{"compound": "Ge(100)-(2×1) with two Cl atoms per dimer, one at each end", "system": "O atom (in O4Ru; bonded to Ru) of reacted RuO4 (inserted into a surface bond), surface concentration Γ = 0.78 nm⁻²", "method": "r2SCAN+rVV10", "remark": "other products may be lower", "O–Ru bond length [Å]": 1.63, "vertical offset Δz from the highest non-H atom of the pre-adsorption surface [Å]": 0.7}